Calculated properties

An O atom (bonded to 3 Mo of the surface) of reacted SOCl2 (split into S (on Mo), O (on Mo) and 2 × Cl (on Mo)) on pristine molybdenum (110) substrate (coverage 0.89 per nm²) was studied in RPBE ΔSCF on r2SCAN+rVV10 geometries (remark: not checked against measurements; other products may be lower), where its core-level O 1s binding-energy shift (relative to O bonded to S in gaseous SOCl2, after adding the adsorbate-free surface's work function) equals -4.29 eV.

Within HSE06 ΔSCF on r2SCAN geometries, an O atom (neighbours Zn at 1.90 Å (which has 3 O), Ga at 1.93 Å (5 O), In at 2.16 Å (4 O); 2.15 Å from the defect) at an O vacancy (charge +2; the missing O was bonded to 1 In and 3 Zn; nearest metals In at 1.6 Å, Zn at 2.5 Å, Zn at 2.5 Å, Zn at 2.7 Å and Ga at 3.0 Å) in amorphous phase of In-Ga-Zn-O with 1:1:4 cation stoichiometry (remark: not checked against measurements; a learned potential made the glass; without the cell's charged background, about 0.2 eV higher per unit of positive charge) is found to have a core-level O 1s binding-energy shift (relative to its element's mean in the defect-free film) of 0.39 eV.

Within r2SCAN ΔSCF on r2SCAN+rVV10 geometries, an O atom (bonded to C and Al; accepting 2 H bonds from N) of intact adsorbed AlMe2(OiPr) on AlN(0001) with NH$_2$ (θ = 3/4) and NH$_3$ (θ = 1/4) coadsorbed on separate top-layer Al atoms (coverage 1.00 per nm²) (remark: not checked against measurements; the slab has an unscreened polarization field) is found to have a core-level O 1s binding-energy shift (relative to O bonded to C and Al in gaseous AlMe2(OiPr)) of -1.95 eV, an initial-state part of the O 1s shift (relative to O bonded to C and Al in gaseous AlMe2(OiPr)) of -0.90 eV and a final-state (screening) part of the O 1s shift (relative to O bonded to C and Al in gaseous AlMe2(OiPr)) of -1.05 eV.

An O atom (in ClH2OSi; bonded to H and Si; accepting an H bond from O, donating an H bond to O) of the adsorbed product of the step O-SiHCl2* + H2O → O-SiHCl(OH)* + HCl (earlier: SiHCl3 binds at O-H and loses Cl as HCl) on α-cristobalite SiO$_2$ (101) with silanol number α$_{OH}$ = 4.9 nm⁻² (single silanols) (coverage 0.61 per nm²) was studied in PBEsol ΔSCF on r2SCAN+rVV10 geometries (remark: not checked against measurements; the product may have lower forms), where its core-level O 1s binding-energy shift (relative to O bonded to 2 H in gaseous H2O) equals -1.46 eV.

Within HSE06 ΔSCF on r2SCAN geometries, an O atom (neighbours Zn at 1.98 Å (which has 4 O), Zn at 2.00 Å (4 O), In at 2.17 Å (6 O), In at 2.22 Å (5 O); 2.65 Å from the defect) at interstitial H (charge -1; as H on metal; nearest metals In at 1.8 Å, Ga at 2.2 Å, Ga at 2.7 Å, Zn at 3.1 Å and In at 3.1 Å) in amorphous phase of In-Ga-Zn-O with 1:2:1 cation stoichiometry (remark: not checked against measurements; a learned potential made the glass; usually not the lowest form at this charge; without the cell's charged background, about 0.2 eV higher per unit of positive charge) is found to have a core-level O 1s binding-energy shift (relative to its element's mean in the defect-free film) of -0.54 eV.

An O atom (neighbours Zn at 1.97 Å (which has 4 O), Zn at 1.99 Å (4 O), In at 2.15 Å (4 O), In at 2.20 Å (6 O); 2.56 Å from the defect) at an O vacancy holding one H (charge +1; as H on metal; the missing O was bonded to 2 In and 1 Zn; nearest metals In at 2.0 Å, In at 2.1 Å, Zn at 2.2 Å, Zn at 3.1 Å and Ga at 3.2 Å) in InGaZnO$_4$ (amorphous, low density, 5.24 g/cm³) was studied in HSE06 ΔSCF on r2SCAN geometries (remark: not checked against measurements; a learned potential made the glass; without the cell's charged background, about 0.2 eV higher per unit of positive charge), where its core-level O 1s binding-energy shift (relative to its element's mean in the defect-free film) equals 0.09 eV.

Within r2SCAN ΔSCF on r2SCAN+rVV10 geometries, an O atom (in C9H24NO3Si, which has no bond to the surface; bonded to C and Si; one of 3 alike) of reacted (3-aminopropyl)triethoxysilane (turned into C9H24NO3Si (with H from the slab, with no bond to the surface)) on Ru(0001) with one fcc-bound H atom per top-layer Ru atom (coverage 0.63 per nm²) (remark: not checked against measurements; other products may be lower; the hole is probably overscreened in this small cell) is found to have a core-level O 1s binding-energy shift (relative to O bonded to C and Si in gaseous APTES, after adding the adsorbate-free surface's work function) of 1.11 eV and a final-state (screening) part of the O 1s shift (relative to O bonded to C and Si in gaseous APTES, after adding the adsorbate-free surface's work function) of -0.77 eV.

An O atom (bonded to 2 Ge at 1.74 Å with an angle of 118°; 4.6 Å into the amorphous GeO2 from the interface) in a stack of GeO$_2$/Ge(001) stack (structure 2) was studied in PBEsol ΔSCF on HSE06 geometries (remark: atoms' shifts narrowly missed their lab check; one small model of the interface), where its core-level O 1s binding-energy shift (relative to the mean line inside the amorphous GeO2) equals -0.01 eV, its initial-state part of the O 1s shift (relative to the mean line inside the amorphous GeO2) equals -0.02 eV and its final-state (screening) part of the O 1s shift (relative to the mean line inside the amorphous GeO2) equals 0.01 eV.

Within r2SCAN ΔSCF on HSE06 geometries, an O atom (bonded to 1 Ga at 1.89 Å, 1 Zn at 2.19 Å and 2 In at 2.22 to 2.25 Å; 6.9 Å into the amorphous InGaZnO4 from the interface) in a stack of a-SiO$_2$/a-InGaZnO$_4$ stack (model 2) (remark: atoms' shifts narrowly missed their lab check; one small model of the interface) is found to have a core-level O 1s binding-energy shift (relative to the mean line inside the amorphous InGaZnO4) of -0.15 eV.

An O atom (bonded to 1 H at 0.97 Å, 1 Zn at 1.98 Å and 1 Hf at 2.24 Å; bonded to the added H; 1.2 Å into the amorphous InGaZn4O7 from the interface) at an O vacancy with added NH (charge +4; 0.4 Å into the amorphous InGaZn4O7 from the interface) in a stack of bilayer of a-HfO$_2$ on top of a-InGaZn$_4$O$_7$ was studied in PBEsol ΔSCF on HSE06 geometries (remark: atoms' shifts narrowly missed their lab check; one small model of the interface; includes a wider rearrangement of the stack; atoms move off their sites; the passivant doesn't stay bonded at the defect), where its core-level O 1s binding-energy shift (relative to the same atom without the defect) equals 2.02 eV, its initial-state part of the O 1s shift (relative to the same atom without the defect) equals 1.32 eV and its final-state (screening) part of the O 1s shift (relative to the same atom without the defect) equals 0.70 eV.

An O atom (neighbours Zn at 1.96 Å (which has 4 O), In at 2.04 Å (5 O), In at 2.15 Å (5 O), In at 2.41 Å (6 O)) in amorphous In-Ga-Zn oxide (In:Ga:Zn = 5:1:3) (defect-free, quenched sample 4) was studied in LAK ΔSCF on r2SCAN geometries (remark: not checked against measurements; a learned potential made the glass), where its core-level O 1s binding-energy shift (relative to its element's mean in the defect-free film) equals 0.02 eV.

Sn on the Hf site (Sn$_\text{Hf}$) in monoclinic hafnium oxide (charge 0, atom: O with 3 Hf at 2.11 to 2.20 Å and 1 Sn at 2.39 Å, 2.4 Å from the defect) was studied in r2SCAN ΔSCF (remark: such values missed their lab check), where its core-level O 1s binding-energy shift (relative to the same site in the perfect crystal) equals -0.29 eV, its core-level O 1s binding-energy shift (relative to the mean over O's sites in the perfect crystal) equals -0.04 eV, its initial-state part of the O 1s shift (relative to the same site in the perfect crystal) equals -0.22 eV and its final-state (screening) part of the O 1s shift (relative to the same site in the perfect crystal) equals -0.07 eV.

Within LAK ΔSCF on r2SCAN geometries, an O atom (neighbours Ga at 1.89 Å (which has 5 O), Ga at 1.90 Å (4 O), Ga at 1.93 Å (4 O); 3.84 Å from the defect) at an O vacancy (charge +2; the missing O was bonded to 3 Ga; nearest metals Ga at 1.7 Å, Ga at 2.0 Å, Ga at 2.0 Å, Ga at 3.0 Å and Ga at 3.5 Å) in amorphous Ga$_2$O$_3$ (remark: not checked against measurements; a learned potential made the glass; includes a lasting rearrangement of the glass; without the cell's charged background, about 0.2 eV higher per unit of positive charge) is found to have a core-level O 1s binding-energy shift (relative to its element's mean in the defect-free film) of 0.60 eV.

An O atom (bonded to C, and to Si of the surface; O-C 1.20 Å, O-surface Si 1.95 Å) of intact adsorbed Mo(CO)6 on bare Si(100), with buckled dimers (p(2×2)) (coverage 0.85 per nm²) was studied in HSE06 ΔSCF on r2SCAN+rVV10 geometries (remark: not checked against measurements; at best metastable, as a reacted form is lower; less sure, as electrons probably drifted into a level that the hole pulls down), where its core-level O 1s binding-energy shift (relative to O bonded to C in gaseous hexacarbonylmolybdenum) equals -1.14 eV.

An O atom (bonded to 3 Hf at 2.04 to 2.12 Å; 5.9 Å into the amorphous HfO2 from the interface) in a stack of HfO$_2$/Ga-terminated GaAs(001) was studied in PBEsol ΔSCF on HSE06 geometries (remark: atoms' shifts narrowly missed their lab check; one small model of the interface), where its core-level O 1s binding-energy shift (relative to the mean line inside the amorphous HfO2) equals -0.33 eV, its initial-state part of the O 1s shift (relative to the mean line inside the amorphous HfO2) equals -0.36 eV and its final-state (screening) part of the O 1s shift (relative to the mean line inside the amorphous HfO2) equals 0.03 eV.

Within r2SCAN ΔSCF, W on the Ti site (W$_\text{Ti}$) in rutile titanium dioxide (P4$_2$/mnm) (charge +2, atom: O with 1 W at 1.91 Å and 2 Ti at 2.05 to 2.06 Å, 1.9 Å from the defect) (remark: such values missed their lab check) is found to have a core-level O 1s binding-energy shift (relative to the perfect crystal) of 0.48 eV, an initial-state part of the O 1s shift (relative to the perfect crystal) of 0.44 eV and a final-state (screening) part of the O 1s shift (relative to the perfect crystal) of 0.04 eV.

Within PBEsol ΔSCF on r2SCAN+rVV10 geometries, an O atom (bonded to 2 H, and to Ir of the surface) of intact adsorbed H2O on pristine iridium (111) substrate (coverage 0.98 per nm²) (remark: not checked against measurements) is found to have a core-level O 1s binding-energy shift (relative to O bonded to 2 H in gaseous H2O, after adding the adsorbate-free surface's work function) of -1.22 eV.

An O atom (in CH3O3S; bonded to S, and to Al of the surface; accepting an H bond from O) of the adsorbed product of the step OH* + MeSO3H → O3SMe* + H2O on hydroxylated α-Al2O3(0001), with 15.3 bridging OH per nm² (coverage 0.73 per nm²) was studied in PBEsol ΔSCF on r2SCAN+rVV10 geometries (remark: not checked against measurements; the product may have lower forms), where its core-level O 1s binding-energy shift (relative to O bonded to S in gaseous MeSO3H) equals -1.90 eV.

Within HSE06 ΔSCF, an O atom (bonded to 1 Zn at 1.95 Å and 2 In at 2.02 to 2.08 Å; 1.0 Å into the amorphous In3GaZn2O8 from the interface) in a stack of amorphous Al2O3 on amorphous In3GaZn2O8 (remark: atoms' shifts narrowly missed their lab check; one small model of the interface) is found to have a core-level O 1s binding-energy shift (relative to the mean line inside the amorphous In3GaZn2O8) of -0.39 eV.

Within HSE06 ΔSCF, an O atom (bonded to 2 Si at 1.63 to 1.66 Å with an angle of 141°; 2.9 Å from the defect's centre; 0.7 Å into the Si from the interface) at interstitial H (charge 0; spin moment 1 μB; 0.1 Å into the Si from the interface) in a stack of SiO$_2$/Si(001) stack (structure 2) (remark: atoms' shifts narrowly missed their lab check; one small model of the interface; the mean of any spin-split line; includes this model's interface dipole) is found to have a core-level O 1s binding-energy shift (relative to the mean line inside the amorphous SiO2 without the defect) of -1.26 eV.

An O atom (neighbours In at 2.12 Å (which has 6 O), In at 2.19 Å (5 O), In at 2.20 Å (6 O), In at 2.25 Å (6 O)) in amorphous phase of In-Ga-Zn-O with 3:1:1 cation stoichiometry (defect-free, quenched sample 3) was studied in r2SCAN ΔSCF (remark: not checked against measurements; a learned potential made the glass), where its core-level O 1s binding-energy shift (relative to its element's mean in the defect-free film) equals -0.03 eV.

An O atom (neighbours In at 2.07 Å (which has 5 O), In at 2.16 Å (6 O), In at 2.19 Å (5 O), In at 2.24 Å (5 O); 2.63 Å from the defect) at interstitial H (charge -1; as H on metal; nearest metals In at 1.9 Å, In at 1.9 Å, In at 3.1 Å, Zn at 3.1 Å and Zn at 3.2 Å) in amorphous In-Zn oxide (In:Zn = 1:2) was studied in LAK ΔSCF on r2SCAN geometries (remark: not checked against measurements; a learned potential made the glass; usually not the lowest form at this charge; without the cell's charged background, about 0.2 eV higher per unit of positive charge), where its core-level O 1s binding-energy shift (relative to its element's mean in the defect-free film) equals -0.02 eV.

Within PBEsol ΔSCF on HSE06 geometries, an O atom (bonded to 1 H at 0.98 Å and 2 Si at 1.77 to 1.78 Å; bonded to the added H; 5.8 Å into the amorphous SiO2 from the interface) at interstitial H (charge +1; 5.7 Å into the amorphous SiO2 from the interface) in a stack of bilayer of a-HfO$_2$ on top of a-SiO$_2$ (remark: atoms' shifts narrowly missed their lab check; one small model of the interface; includes this model's interface dipole) is found to have a core-level O 1s binding-energy shift (relative to the mean line inside the amorphous HfO2 without the defect) of 5.10 eV, an initial-state part of the O 1s shift (relative to the mean line inside the amorphous HfO2 without the defect) of 3.43 eV and a final-state (screening) part of the O 1s shift (relative to the mean line inside the amorphous HfO2 without the defect) of 1.67 eV.

An O atom (bonded to 2 Si at 1.64 to 1.65 Å with an angle of 141°; 4.1 Å from the defect's centre; 0.1 Å into the Si from the interface) at a Si dangling bond (backed by three Si) (charge 0; spin moment 1 μB; 0.7 Å into the Si from the interface) in a stack of HfSiO4 on Si(001) was studied in r2SCAN ΔSCF on HSE06 geometries (remark: atoms' shifts narrowly missed their lab check; one small model of the interface; the mean of any spin-split line), where its core-level O 1s binding-energy shift (relative to the same atom without the defect) equals 0.01 eV.

An O atom (bonded to 3 Al at 1.77 to 2.07 Å; 1.7 Å from the defect's centre; 3.1 Å into the amorphous Al2O3 from the electrode's outer plane) at an O vacancy (3.9 Å into the amorphous Al2O3 from the electrode's outer plane) in a stack of Mo(110)/a-Al$_2$O$_3$/Mo(110) stack with 6.2 extra O atoms per nm² was studied in LAK ΔSCF on r2SCAN geometries (remark: atoms' shifts narrowly missed their lab check; one small model of the interface; the stack has a lower, rebuilt form; includes a wider rearrangement of the stack), where its core-level O 1s binding-energy shift (relative to the same atom without the defect) equals 1.36 eV.

Within r2SCAN ΔSCF, Li in an interstitial position (Li$_\text{i}$) in zinc oxide (charge +1, atom: O with 1 Li at 1.92 Å and 4 Zn at 2.01 to 2.05 Å, 1.9 Å from the defect) (remark: such values missed their lab check) is found to have a core-level O 1s binding-energy shift (relative to the perfect crystal) of 0.58 eV, an initial-state part of the O 1s shift (relative to the perfect crystal) of 0.60 eV and a final-state (screening) part of the O 1s shift (relative to the perfect crystal) of -0.02 eV.

An O atom (of a hydroxyl; neighbours Ga at 1.85 Å (which has 4 O), Ga at 1.88 Å (4 O); H at 1.028 Å; 1.03 Å from the defect) at interstitial H (charge +1; as a hydroxyl; nearest metals Ga at 2.4 Å, Ga at 2.5 Å, Ga at 2.5 Å, Zn at 2.6 Å and Zn at 2.7 Å) in a-GaZnO (Ga:Zn = 1:1) was studied in LAK ΔSCF on r2SCAN geometries (remark: a learned potential made the glass; without the cell's charged background, about 0.2 eV higher per unit of positive charge), where its core-level O 1s binding-energy shift (relative to its element's mean in the defect-free film) equals 2.11 eV.

An O atom (bonded to 2 Si at 1.64 to 1.65 Å with an angle of 129°; 3.2 Å into the amorphous SiO2 from the electrode's outer plane) in a stack of Ru(0001)/a-SiO$_2$/Ru(0001) stack with 1.1 extra O atoms per nm² was studied in LAK ΔSCF on r2SCAN geometries (remark: atoms' shifts narrowly missed their lab check; one small model of the interface; the shift's zero is unsure by a few tenths of an eV), where its core-level O 1s binding-energy shift (relative to the mean line 3 to 5.5 Å from the metal in the amorphous SiO2) equals -0.64 eV.

An O atom (neighbours Zn at 2.06 Å (which has 5 O), In at 2.15 Å (5 O), In at 2.16 Å (6 O), In at 2.24 Å (6 O); 2.68 Å from the defect) at interstitial H (charge -1; as H on metal; nearest metals In at 1.9 Å, In at 1.9 Å, Zn at 2.7 Å, In at 3.2 Å and In at 3.3 Å) in amorphous In-Ga-Zn oxide (In:Ga:Zn = 3:2:1) was studied in LAK ΔSCF on r2SCAN geometries (remark: not checked against measurements; a learned potential made the glass; usually not the lowest form at this charge; without the cell's charged background, about 0.2 eV higher per unit of positive charge), where its core-level O 1s binding-energy shift (relative to its element's mean in the defect-free film) equals -0.85 eV.

Interstitial O neighboring interstitial O (O$_\text{i}$–O$_\text{i}$) in monoclinic zirconia (charge +2, atom: O with 2 O at 1.46 to 1.50 Å and 2 Zr at 2.31 to 2.55 Å, part of the defect) was studied in HSE06 ΔSCF on r2SCAN geometries (remark: such values missed their lab check), where its core-level O 1s binding-energy shift (relative to the mean over O's sites in the perfect crystal) equals 5.79 eV.

O in an interstitial position (O$_\text{i}$) in gallium nitride (charge -2, atom: O with 3 Ga at 1.89 Å and 3 N at 2.36 to 2.37 Å, part of the defect) was studied in HSE06 ΔSCF on r2SCAN geometries (remark: such values missed their lab check), where its core-level O 1s binding-energy shift (relative to O on N's site at charge +1) equals -4.95 eV.

Within LAK ΔSCF on r2SCAN geometries, an O atom (neighbours In at 2.08 Å (which has 6 O), In at 2.10 Å (5 O), In at 2.10 Å (5 O)) in amorphous In-Ga-Zn oxide (In:Ga:Zn = 3:1:2) (defect-free, quenched sample 4) (remark: not checked against measurements; a learned potential made the glass) is found to have a core-level O 1s binding-energy shift (relative to its element's mean in the defect-free film) of -0.80 eV.